DFT results

With PBEsol+DMFT, we obtain for OsRuN4 (P2/m) (1 + 1 superlattice) a largest lasting magnetic moment of any d shell in the paramagnetic regime of 0.085 Bohr magnetons, a max. instantaneous d moment of 1.421 Bohr magnetons and a ratio of the quasiparticle effective mass to the band mass of 1.050.

Calculations on U2AsPS2 (P4/nmm) (1 + 1 superlattice) with r²SCAN yield a DOS within ~0.4 eV of E_F of 0.825 states/eV per atom, a spin polarization around the Fermi energy of 76.93 % and a max. atomic spin moment m_s of 2.484 Bohr magnetons.

With PET-OMat-S (machine-learned potential), we obtain for trigonal LaAgCdP2 (P3m1) a bulk modulus K of 71 GPa.

With SevenNet-0 (machine-learned potential), we obtain for tetragonal Ba2NiPtRu2Ge4 (P-4m2) (1/1 SL) a formation energy of -0.60 eV atom⁻¹.